First-principles data

Formula  Space group  Case  Functional  Remark  Result
ScTiCu4Al2  #123  Hg atom occupying an Al lattice site (14-fold site), 1-in-8 replacement  PET-MAD-S 1.6 (machine-learned potential)  -  substitution energy 0.8 eV
ZrRuCoGa  F-43m  (110) surface, 8.6 Å film  PET-OMat-S (machine-learned potential)  -  surface energy 1.8 J/m2
PdAu3In3Sn3  #156  -  r²SCAN+SOC  doubtful  density of states within about 0.4 eV of the Fermi level 0.309 states/eV per atom
TaPd (1 1 0) surface  #123  film thickness 3.9 Å  HSE06 hybrid DFT  -  density of states within about 0.2 eV of the Fermi level 0.695 states/eV per atom
ThCd2 (10-11) surface  #191  film thickness 13.3 Å  mBEEF  doubtful  density of states within about 0.2 eV of the Fermi level 0.803 states/eV per atom
Sc3ZnO  #221  F atom occupying an O lattice site, 1-in-7 replacement  r2SCAN meta-GGA  -  lattice constant a 4.355 Å; mean distance from the doped site to its 6 nearest neighbours 2.234 Å; change in volume per atom 0.630 %
Ir5Co3  #65  neutral Co antisite on the Ir site (site 1 of 3), 32-atom supercell  DFT (PBEsol)  -  density of states within about 0.4 eV of the Fermi level 1.336 states/eV per atom; spin polarisation near the Fermi level -0.71 %; net spin moment of the cell 11.86 μB; largest spin moment on one atom 1.275 μB
K2NaMnCl6  I4/m  neutral K interstitial, 30-atom cell  DFT (PBEsol)  -  net spin moment of the cell 13 μB; largest spin moment on one atom 4.037 μB
B1 tantalum carbide  -  Rh atom occupying a Ta lattice site, 1-in-16 replacement  HSE06 hybrid DFT  -  density of states within about 0.4 eV of the Fermi level 0.273 states/eV per atom
LaPtGeSi (0 1 0) surface  #11  film thickness 13.0 Å  r²SCAN+D3(BJ)-ATM+SOC  doubtful: it includes the strain energy of another functional's geometry  surface energy 1.4 J/m2
Ta10W  C2/m  (001) surface, 12.3 Å film  PET-OMat-S (machine-learned potential)  -  surface energy 2.6 J/m2
Sr3ScCrO6  #167  -  DSH  not the ground state  theoretical widest gap near the Fermi level 6.317 eV; theoretical gap between filled and empty levels 6.317 eV; largest spin moment on one atom 2.653 μB
ZrTaNbMoS8  Pmm2  -  optB86b-vdW  doubtful: a missing or small moment may come from starting with too little spin, or none  net moment 0.0 μB/atom
IrPt2B2  #12  -  HSE06 hybrid DFT  -  density of states within about 0.2 eV of the Fermi level 0.239 states/eV per atom
Ti6CuGa2  #189  neutral vacant Ga site, 27-atom supercell, referenced to the pure elements  optB86b-vdW  doubtful: it includes the strain energy of another functional's geometry  defect formation energy 2.7 eV
Ge5Si3C6  Cm  As substituting for Si (site 3 of 3), 1 in 9  HSE06 hybrid DFT  doubtful: it includes the strain energy of another functional's geometry  substitution energy 2.3 eV
ordered La4SbTe2Se0.5S0.5  #12  -  r²SCAN+SOC  doubtful: it includes the strain energy of another functional's geometry  energy of mixing from La4SbTe2Se and La4SbTe2S in the P2/m structure 0.534 meV/atom
RbNaCdO2 (0 0 1) surface  #15  film thickness 7.2 Å  DFT (PBEsol)  -  surface energy 0.5 J/m2
K2Te5  C2/m  Sb substituting for Te (4-fold site), 1 in 20  SevenNet-0+D3(BJ) (machine-learned potential)  doubtful: it relaxed to a cell whose proportions differ from the given one's by over 8%  substitution energy 0.3 eV
LaPtSn2  #11  -  r2SCAN meta-GGA  -  lattice constant a 4.695 Å; lattice constant b 9.526 Å; lattice constant c 9.193 Å
PtNi2Te3Se3  #146  -  r²SCAN+rVV10  -  energy of formation -0.3 eV/atom
BaSrRhGe  #160  -  r2SCAN meta-GGA  -  lattice constant a 4.347 Å; lattice constant c 25.84 Å
CdAs2 (cadmium diarsenide)  #98  Ir atom occupying a Cd lattice site, 1-in-8 replacement  DFT (PBEsol)  -  substitution energy 1.9 eV
VMo3Ga2C2  P3m1  neutral Ga-on-V antisite, 32-atom cell, from the pure elements  HSE06 hybrid DFT  doubtful: it includes the strain energy of another functional's geometry  defect formation energy 2.9 eV